Formula  System  Method  Remark  Onset of the O K-edge absorption (where the cross-section reaches 0.25 Mb, with 1 eV broadening, calibrated to ZnO's measured peak, mean over 33 sites) [eV]  Onset of the O K-edge absorption (where the cross-section reaches 0.25 Mb, with 1 eV broadening, calibrated to ZnO's measured peak, lowest of 33 sites) [eV]  Onset of the O K-edge absorption (where the cross-section reaches 0.25 Mb, with 1 eV broadening, calibrated to ZnO's measured peak, highest of 33 sites) [eV]  Scatter (1σ) of the onset of the O K-edge absorption (over 33 sites) [eV]  Onset of the O K-edge absorption (where the cross-section reaches 0.25 Mb, with 1 eV broadening, calibrated to ZnO's measured peak, mean over the 3 sites where it's bonded to 1 Ga and 3 Zn) [eV]  Onset of the O K-edge absorption (where the cross-section reaches 0.25 Mb, with 1 eV broadening, calibrated to ZnO's measured peak, mean over the 5 sites where it's bonded to 2 In and 1 Ga) [eV]
a-InGaZnO₄ (low density, 5.53 g/cc)  O atom (of those within 4 Å) whose 1s level changes most at an O vacancy (charge +2)  r2SCAN with a full core hole  such values missed their lab check; a learned potential made the glass; some sites include a lasting rearrangement of the glass  531.80  530.36  533.22  0.72  532.46  531.36